DFT results

crystal & system & theory & remark & quadrupole coupling C_Q of ⁷¹Ga [MHz] \\
\hline
amorphous InGaZnO4 quenched at 270 K/ps & Ga atom (bonded to 5 O at 1.82 to 2.12 Å), no defects, quench #3 & HSE06 on r2SCAN geometries & such values missed their lab check; a learned potential made the glass; the sign means little, as η is near 1 & 24.6 \\